{"formula": "Zr3Ti4 intermetallic", "sg": "P63/m", "xc": "DFT (r2SCAN)", "450 nm reflectance [%]": 58, "550 nm reflectance [%]": 60, "633 nm reflectance [%]": 61, "650 nm reflectance [%]": 61}
{"formula": "C10H12CdN4O4", "sg": "P-1", "xc": "r2SCAN+rVV10", "V_zz(Cd) [×10²¹ V/m²]": 6.24, "cadmium electric field gradient (EFG) asymmetry parameter": 0.76}